Calculations on [Pb(C2H7NO)(H2O)4]²⁺(aq) (distorted pentagonal pyramidal, singlet, ligand bound by 1 alcohol OH and 1 amine N, protonated at coordinated alcohol O; ligand, in any protonation state: ethanolamine) with ωB97M-V/SMD//B3LYP-D4 with no outer waters yield a Wiberg bond index between Pb and the amine N of the ligand of 0.40, a Wiberg bond order from Pb to the ligand's alcohol OH of 0.15, a smallest WBI between Pb and a coordinated water molecule of 0.16 and a largest Pb–water Wiberg bond order of 0.20.